Computed values

Calculations on the reactant complex of the gas-phase ligand exchange Rh(EtCp)(CO)2 + AlCl3 → RhCl(CO)2 + Al(EtCp)Cl2 (singlet) with ωB97X-D3(BJ) yield a length of the Rh–C bond that is cleaved in the reaction of 2.19 Å, a MBO of the Rh–C bond that breaks in the reaction of 1.97, a length of the Al–Cl bond that is cleaved in the reaction of 2.13 Å, a MBO of the Al–Cl bond that breaks in the reaction of 1.09, a Rh-Cl internuclear distance for the bond formed in going from reactants to products of 3.70 Å and a Mayer bond order of the Rh–Cl bond formed in the reaction of 0.03.
Calculations on Ru on N's site in Ta5N6 (P63/mcm) with RPBE on r²SCAN geometries (remark: not checked against measurements) yield a Ru impurity formation energy, referenced to bulk Ru and N2 of 3.78 eV.